DFT results

When Zr-site Hf (Hf_Zr) (13-fold site) in Co2Zr3Si4 in C2/m, #12 (substituted fraction x = 1/9) is calculated with r2SCAN+SOC, the ΔE_sub is 0.1 eV.
When Br substituting for S (next to 3 Sn) in HfSnS2Se2 in C2/m (1 in 8) is calculated with MACE-MPA-0+D3(BJ) (machine-learned potential), the ΔE_sub is -0.4 eV.
We ran PBEsol on Re-site vanadium in double perovskite Ba2CaReO6 in I4/m, #87 (substituted fraction x = 1/4) (remark: doubtful) and found that its ΔE_sub is -2.5 eV.
When Br substituting for Te (site 3 of 4) in Mg3Zn5Se4Te4 in Pm (1 in 8) is calculated with r2SCAN+rVV10 (remark: doubtful: it includes the strain energy of another functional's geometry), the ΔE_sub is 0.8 eV.
We ran LDA on Na substituting for Cu in CuBS2 in I-42d (1 in 10) (remark: doubtful: it includes the strain energy of another functional's geometry) and found that its ΔE_sub is -0.5 eV.
We ran MACE-MPA-0 (machine-learned potential) on Si-site Fe (Fe_Si) in Ir2Si in Pnma, #62 (substituted fraction x = 1/8) and found that its ΔE_sub is 1.8 eV.
We ran HSE06 on Ge-site Al (Al_Ge) (site 5 of 8) in Sn3Ge8Si3 in Cm, #8 (substituted fraction x = 1/16) and found that its ΔE_sub is 0.2 eV.
We ran HSE06 on Mn-site Fe (Fe_Mn) (site 2 of 2) in Mn6GaGe in P-6m2, #187 (substituted fraction x = 1/18) (remark: doubtful: it includes the strain energy of another functional's geometry) and found that its ΔE_sub is -2.2 eV.